optB88-vdW//rev-vdW-DF2 predicts that Nb₅P₃ in Pnma, no. 62 (remark: not checked against measurements) has a ΔGf at T = 200 °C (harmonic, reference states: solid Nb, black P) of -0.834 eV per atom, a ΔGf at T = 300 °C (harmonic, reference states: solid Nb, black P) of -0.827 eV per atom and a ΔGf at T = 400 °C (harmonic, reference states: solid Nb, black P) of -0.821 eV per atom.
RPBE//rev-vdW-DF2 predicts that PdF₂ in Pbca, no. 61 (remark: not checked against measurements; counts from a falsely ferromagnetic state of an element; open d shells are described poorly without a U) has a Gibbs formation energy at 200 °C under 1 bar F₂, from solid Pd, harmonic phonons of -0.745 eV per atom, a Gibbs formation energy at 300 °C under 1 bar F₂, from solid Pd, harmonic phonons of -0.693 eV per atom and a Gibbs formation energy at 400 °C under 1 bar F₂, from solid Pd, harmonic phonons of -0.642 eV per atom.
optB88-vdW//rev-vdW-DF2 predicts that Ni2Zn11 in I-43m (remark: not checked against measurements) has a temperature-dependent free energy of formation evaluated at 200 °C in the harmonic approximation of -0.123 eV per atom, a temperature-dependent free energy of formation evaluated at 300 °C in the harmonic approximation of -0.120 eV per atom and a temperature-dependent free energy of formation evaluated at 400 °C in the harmonic approximation of -0.117 eV per atom.
RPBE//rev-vdW-DF2 predicts that corundum V₂O₃ (remark: not checked against measurements; open d shells are described poorly without a U) has a Gibbs formation energy at 200 °C under 1 bar O₂, from solid V, harmonic phonons of -1.785 eV per atom, a Gibbs formation energy at 300 °C under 1 bar O₂, from solid V, harmonic phonons of -1.725 eV per atom and a Gibbs formation energy at 400 °C under 1 bar O₂, from solid V, harmonic phonons of -1.666 eV per atom.
rev-vdW-DF2 gives B2 ScAl (remark: not checked against measurements) a temperature-dependent free energy of formation evaluated at 200 °C in the harmonic approximation of -0.456 eV per atom, a temperature-dependent free energy of formation evaluated at 300 °C in the harmonic approximation of -0.452 eV per atom and a temperature-dependent free energy of formation evaluated at 400 °C in the harmonic approximation of -0.449 eV per atom.
r2SCAN+rVV10//rev-vdW-DF2 gives Rh₂B in Pnma, no. 62 (remark: not checked against measurements) a temperature-dependent free energy of formation evaluated at 200 °C in the harmonic approximation of -0.264 eV per atom, a temperature-dependent free energy of formation evaluated at 300 °C in the harmonic approximation of -0.269 eV per atom and a temperature-dependent free energy of formation evaluated at 400 °C in the harmonic approximation of -0.274 eV per atom.
RPBE//rev-vdW-DF2 gives CdCl2-type NiI₂ (remark: not checked against measurements; open d shells are described poorly without a U) a Gibbs formation energy at 200 °C under 1 bar I2, from solid Ni, harmonic phonons of 0.144 eV per atom, a Gibbs formation energy at 300 °C under 1 bar I2, from solid Ni, harmonic phonons of 0.195 eV per atom and a Gibbs formation energy at 400 °C under 1 bar I2, from solid Ni, harmonic phonons of 0.245 eV per atom.
optB88-vdW//rev-vdW-DF2 predicts that C16 CuAl₂ (remark: not checked against measurements) has a temperature-dependent free energy of formation evaluated at 200 °C in the harmonic approximation of -0.167 eV per atom, a temperature-dependent free energy of formation evaluated at 300 °C in the harmonic approximation of -0.167 eV per atom and a temperature-dependent free energy of formation evaluated at 400 °C in the harmonic approximation of -0.166 eV per atom.
rev-vdW-DF2 gives Cu₂O in Pn3̄m, no. 224 (remark: not checked against measurements) a Gibbs formation energy at 200 °C under 1 bar O₂, from solid Cu, harmonic phonons of -0.346 eV per atom, a Gibbs formation energy at 300 °C under 1 bar O₂, from solid Cu, harmonic phonons of -0.322 eV per atom and a Gibbs formation energy at 400 °C under 1 bar O₂, from solid Cu, harmonic phonons of -0.298 eV per atom.
RPBE//rev-vdW-DF2 predicts that delta-Ni₂Al₃ in P3̄m1, no. 164 (remark: not checked against measurements) has a temperature-dependent free energy of formation evaluated at 200 °C in the harmonic approximation of -0.575 eV per atom, a temperature-dependent free energy of formation evaluated at 300 °C in the harmonic approximation of -0.571 eV per atom and a temperature-dependent free energy of formation evaluated at 400 °C in the harmonic approximation of -0.567 eV per atom.
r2SCAN+rVV10//rev-vdW-DF2 gives AlB2-type TaB₂ in P6/mmm, no. 191 (remark: not checked against measurements) a temperature-dependent free energy of formation evaluated at 200 °C in the harmonic approximation of -0.699 eV per atom, a temperature-dependent free energy of formation evaluated at 300 °C in the harmonic approximation of -0.698 eV per atom and a temperature-dependent free energy of formation evaluated at 400 °C in the harmonic approximation of -0.698 eV per atom.
r2SCAN+rVV10//rev-vdW-DF2 predicts that Zr₃P in P4₂/n, no. 86 (remark: not checked against measurements) has a ΔGf at T = 200 °C (harmonic, reference states: solid Zr, black P) of -0.949 eV per atom, a ΔGf at T = 300 °C (harmonic, reference states: solid Zr, black P) of -0.944 eV per atom and a ΔGf at T = 400 °C (harmonic, reference states: solid Zr, black P) of -0.939 eV per atom.